{"compound": "tetragonal Sc2FeAg intermetallic", "space_group": "No. 123", "system": "(110) surface plane, 6.6 Å thick", "method": "LDA", "remark": "doubtful", "density of states within about 0.2 eV of the Fermi energy [states/eV per atom]": 1.071}
{"compound": "tetragonal Ba5Ag intermetallic", "space_group": "No. 123", "system": "Mg_Ag defect, 1/4 substitution", "method": "r²SCAN", "density of states within about 0.4 eV of the Fermi energy [states/eV per atom]": 1.393}
{"compound": "trigonal Cd4SSe3", "space_group": "No. 156", "system": "Hg_Cd defect (site 3 of 8), 1/24 substitution", "method": "r²SCAN+rVV10", "substitution energy E_sub [eV]": 1.0}
{"compound": "tetragonal Sc4SiS3", "space_group": "No. 139", "system": "P_S defect (site 1 of 2), 1/12 substitution", "method": "r²SCAN", "substitution energy E_sub [eV]": 0.8}